Computed values

Within r2SCAN+rVV10, As4IrPd (P21/c, monoclinic) is found to have a D_calc of 9.29 g/cc, a ΔE vs. competing phases of 53 meV/atom, an E_coh per atom of 4.45 eV atom⁻¹ and an electronic density of states at the Fermi level N(EF) of 0.39 per eV per atom.

Within DFT-r2SCAN, Sc4Zr5C8 (P-1) is found to have a D_calc of 5.11 g/cc, a ΔE vs. competing phases of 53 meV/atom, an E_coh per atom of 7.01 eV atom⁻¹ and an electronic density of states at the Fermi level N(EF) of 0.10 per eV per atom.

Within DFT-r2SCAN, CoNi2N (Cmmm) is found to have a D_calc of 7.94 g/cc, a ΔE vs. competing phases of 120 meV/atom, an E_coh per atom of 4.60 eV atom⁻¹ and an electronic density of states at the Fermi level N(EF) of 0.77 per eV per atom.

Within DFT-r2SCAN, CaN2Ta (Pnma, orthorhombic) is found to have a D_calc of 8.09 g/cc, a ΔE vs. competing phases of 61 meV/atom, an E_coh per atom of 6.29 eV atom⁻¹ and an electronic density of states at the Fermi level N(EF) of 0.26 per eV per atom.

Ga2Mo (Fddd, orthorhombic) was studied in PBE0, where its D_calc equals 8.64 g/cc and its ΔE vs. competing phases equals 117 meV/atom.

O9P2SiV (P-1, triclinic) was studied in DFT-r2SCAN, where its D_calc equals 2.62 g/cc, its ΔE vs. competing phases equals 41 meV/atom and its E_coh per atom equals 5.73 eV atom⁻¹.

CaO7Sn2Sr2 (Cmc21, orthorhombic) was studied in r2SCAN+rVV10, where its D_calc equals 5.69 g/cc, its ΔE vs. competing phases equals 40 meV/atom and its E_coh per atom equals 5.39 eV atom⁻¹.

Within DFT-r2SCAN, As4BeSi2Zn (Pc, monoclinic) is found to have a D_calc of 4.43 g/cc, a ΔE vs. competing phases of 17 meV/atom and an E_coh per atom of 3.53 eV atom⁻¹.

When LaCo5 (P6/mmm) is measured, the density is 8.03 g/cm³ (approximate). Within DFT-r2SCAN, CaCu5-type LaCo5 (P6/mmm) is found to have a D_calc of 8.16 g/cc, an E_coh per atom of 4.55 eV atom⁻¹ and an electronic density of states at the Fermi level N(EF) of 0.829 per eV per atom.

Within DFT-r2SCAN, Cu4FSeTe2 (I-42m, tetragonal) is found to have a D_calc of 6.22 g/cc, a ΔE vs. competing phases of 113 meV/atom, an E_coh per atom of 3.28 eV atom⁻¹ and an electronic density of states at the Fermi level N(EF) of 0.47 per eV per atom.

Measurements on B3N6NaSr4 (Im-3m) find a density of 3.754 g/cm³ (cubic, calculated from X-ray cell). Within r2SCAN+rVV10, B3N6NaSr4 (Im-3m, cubic) is found to have a D_calc of 3.85 g/cc, a ΔE vs. competing phases of -63 meV/atom and an E_coh per atom of 5.34 eV atom⁻¹.

GeI8In2 (C2/m, monoclinic) was studied in r2SCAN+rVV10, where its D_calc equals 4.79 g/cc, its ΔE vs. competing phases equals 30 meV/atom and its E_coh per atom equals 2.41 eV atom⁻¹.

Within r2SCAN+rVV10, SrTi(BO3)2 (R-3) is found to have a D_calc of 3.77 g/cc, a ΔE vs. competing phases of 25 meV/atom and an E_coh per atom of 6.75 eV atom⁻¹.

Within r2SCAN+rVV10, LaOSr (C2/m, monoclinic) is found to have a D_calc of 3.59 g/cc, a ΔE vs. competing phases of 55 meV/atom, an E_coh per atom of 5.04 eV atom⁻¹ and an electronic density of states at the Fermi level N(EF) of 0.44 per eV per atom.

Within DFT-r2SCAN, B5C2N5 (Pmma, orthorhombic) is found to have a D_calc of 2.16 g/cc, a ΔE vs. competing phases of 62 meV/atom and an E_coh per atom of 6.93 eV atom⁻¹.

K3Se4V (Pnma, orthorhombic) was studied in r2SCAN+rVV10, where its D_calc equals 3.34 g/cc, its ΔE vs. competing phases equals -59 meV/atom and its E_coh per atom equals 3.57 eV atom⁻¹.

GaP2W17 (P4/mmm, tetragonal) was studied in DFT-r2SCAN, where its D_calc equals 16.52 g/cc, its E_coh per atom equals 7.24 eV atom⁻¹ and its electronic density of states at the Fermi level N(EF) equals 0.453 per eV per atom.

BiO4Ti2 (C2/c, monoclinic) was studied in DFT-r2SCAN, where its D_calc equals 5.39 g/cc, its ΔE vs. competing phases equals 86 meV/atom, its E_coh per atom equals 6.05 eV atom⁻¹ and its electronic density of states at the Fermi level N(EF) equals 0.17 per eV per atom.

ClErO4W (C2/m, monoclinic) was studied in DFT-r2SCAN, where its D_calc equals 6.31 g/cc and its ΔE vs. competing phases equals -18 meV/atom.

As measured, GaSe (hexagonal, P63/mmc) has a density of 5.03 g/cm³. gamma-GaSe (R3m, rhombohedral) was studied in vdW-DF-cx, where its D_calc equals 5.05 g/cc and its ΔE vs. competing phases equals -67 meV/atom.

Within DFT-r2SCAN, Ga18TaTi6Zn3 (P4mm, tetragonal) is found to have a D_calc of 7.47 g/cc, an E_coh per atom of 3.63 eV atom⁻¹ and an electronic density of states at the Fermi level N(EF) of 0.256 per eV per atom.

Within r2SCAN+rVV10, Ga8Nb8Sb7Ti (P4mm, tetragonal) is found to have a D_calc of 8.03 g/cc, a ΔE vs. competing phases of 159 meV/atom, an E_coh per atom of 4.53 eV atom⁻¹ and an electronic density of states at the Fermi level N(EF) of 0.51 per eV per atom.

In experiments on IrS2 (Pnma), the cohesive energy is 4.77 eV per atom. In experiments on IrS2 (orthorhombic, Pnma), the density is 8.43 g/cm³. IrS2 (P-3m1, trigonal) was studied in DFT-r2SCAN, where its D_calc equals 8.04 g/cc, its ΔE vs. competing phases equals 143 meV/atom, its E_coh per atom equals 4.72 eV atom⁻¹ and its electronic density of states at the Fermi level N(EF) equals 0.47 per eV per atom.

Within r2SCAN+rVV10, Li3O3Sc (R-3, rhombohedral) is found to have a D_calc of 2.85 g/cc, a ΔE vs. competing phases of 50 meV/atom and an E_coh per atom of 5.21 eV atom⁻¹.

Mg6N16Ti9 (R-3m, rhombohedral) was studied in DFT-r2SCAN, where its D_calc equals 4.27 g/cc, its ΔE vs. competing phases equals 38 meV/atom and its E_coh per atom equals 5.72 eV atom⁻¹.

Within r2SCANh, AsIr15La16O48 (P1, triclinic) is found to have a D_calc of 9.71 g/cc and a ΔE vs. competing phases of 73 meV/atom.

Within r2SCAN+rVV10, Co2Fe2P10Si2Th (C2/m, monoclinic) is found to have a D_calc of 5.80 g/cc, a ΔE vs. competing phases of 29 meV/atom and an E_coh per atom of 4.80 eV atom⁻¹.

KO8V3 (Pc, monoclinic) was studied in r2SCAN+rVV10, where its D_calc equals 2.73 g/cc, its ΔE vs. competing phases equals 47 meV/atom and its E_coh per atom equals 5.72 eV atom⁻¹.

BiCu15CdZn8Ge7S32 (P-4) was studied in DFT-r2SCAN, where its D_calc equals 4.53 g/cc, its ΔE vs. competing phases equals 27 meV/atom and its E_coh per atom equals 3.60 eV atom⁻¹.

In experiments on BLaO3 (high-temperature monoclinic, P21/m), the density is 5.12 g/cm³ (X-ray density). Within DFT-r2SCAN, BLaO3 (R-3c, rhombohedral) is found to have a D_calc of 4.69 g/cc, a ΔE vs. competing phases of 67 meV/atom and an E_coh per atom of 7.00 eV atom⁻¹.

MgO4Se (Cmcm, orthorhombic) was studied in DFT-r2SCAN, where its D_calc equals 3.83 g/cc, its ΔE vs. competing phases equals -70 meV/atom and its E_coh per atom equals 4.17 eV atom⁻¹.

Al13Ti7 (Pmmm, orthorhombic) was studied in DFT-r2SCAN, where its D_calc equals 3.60 g/cc, its ΔE vs. competing phases equals 41 meV/atom, its E_coh per atom equals 4.40 eV atom⁻¹ and its electronic density of states at the Fermi level N(EF) equals 0.41 per eV per atom.